Simulation summary

At the DFT (r2SCAN) level, a neutral Sn vacancy (site 7 of 7) in Sn7Ge6Si3 (P3m1) (48-atom cell) shows an average displacement of first-nearest-neighbor atoms away from the defect site of -0.557 angstrom and a maximum host-atom displacement of 0.616 angstrom. According to DFT (r2SCAN), a Nb_Ge^× center (next to 8 Nb and 2 Ta) in Ge3 Nb4 Ta1 (C2/c) (simulation box of 32 atoms) has an average displacement of first-nearest-neighbor atoms away from the defect site of 0.040 angstrom and a maximum host-atom displacement of 0.142 angstrom. At the DFT (r2SCAN) level, a Vac_As^× center (site 2 of 4) in ordered Zr0.75Ti0.25As (P3m1) (simulation box of 32 atoms) shows an average displacement of first-nearest-neighbor atoms away from the defect site of 0.067 angstrom and a maximum host-atom displacement of 0.083 angstrom. According to DFT (r2SCAN), a neutral Pb vacancy (site 2 of 3) in Pb5SnTe6 (P2/m) (24-atom cell) has an average displacement of first-nearest-neighbor atoms away from the defect site of -0.019 angstrom and a maximum host-atom displacement of 0.198 angstrom.